DFT (r2SCAN) gives Ca2TiSe4 in Immm an E_f of -1.69 eV atom⁻¹.